DFT results

Calculations on the (111) facet of Au3Cd (No. 221) (film thickness 9.7 Å) with DFT-PBE yield an electron work function of 4.8 eV.
With DFT (LDA), we obtain for the (11-20) facet of 2H-CuInO2 (film thickness 6.6 Å) a calculated direct gap Eg,dir of 0.431 eV.
Calculations on the (100) facet of MnP-type PtSi (film thickness 11.2 Å) with DFT-PBEsol yield a surface energy σ of 1.8 J/m^2.
Calculations on TiSn2Se6 (P-3m1) with r2SCAN+rVV10 (remark: doubtful: it includes the strain energy of another functional's geometry) yield a formation energy from the elements of -0.7 eV/atom.
Calculations on the (11-20) surface of NiFe (R-3m) (6.2 Å film) with PET-OMat-S (machine-learned potential) yield a surface energy σ of 2.3 J/m^2.
Calculations on a 2D slab of GeSb2Te4 with HSE06@PBE (remark: doubtful) yield a CBM depth below vacuum of 4.0 eV.
Calculations on the (11-20) facet of ordered AlP0.5As0.25Sb0.25 (No. 160) (film thickness 10.0 Å) with r2SCAN+rVV10 yield a surface energy σ of 0.9 J/m^2.
Calculations on a sheet of PbSn3O4 (Amm2) (2 layers) with HSE06@PBE yield a calculated direct gap Eg,dir of 2.540 eV.
With PET-OMat-S (machine-learned potential), we obtain for the (111) facet of Cu3Au-type ZrIr3 (film thickness 11.5 Å) a surface energy σ of 2.1 J/m^2.
Calculations on Sc2BiO4Cl (No. 123) with MACE-MPA-0 (machine-learned potential) yield a single-crystal elastic constant C44 of 10.68 GPa.
Calculations on the (001) facet of HfSnO4 (No. 14) (film thickness 5.4 Å) with PBE0@PBE yield a calculated direct gap Eg,dir of 4.788 eV.
Calculations on ordered GaP0.5Sb0.25As0.25 (No. 82) with SevenNet-l3i5 (machine-learned potential) yield an incompressibility of 62 GPa.
Calculations on a slab model of the (100) surface of CdAl2 (≈7-Å-thick layer, film plane {110} in the underlying cubic frame) with DFT-PBEsol yield an average DOS within approximately ±0.2 eV of the Fermi level of 0.410 states/eV per atom.
Calculations on a 2D slab of ordered Sn0.5Ge0.5SSe (No. 6) (2 ML) with HSE06@PBE (remark: doubtful) yield a VBM depth below vacuum of 6.7 eV.
Calculations on a 2D slab of NbMoS4 (No. 8) (1L nanosheet) with vdW-DF-C09 yield an average DOS within approximately ±0.2 eV of the Fermi level of 0.504 states/eV per atom.
With revPBE, we obtain for MnP-type PdGe an average DOS within approximately ±0.4 eV of the Fermi level of 0.295 states/eV per atom.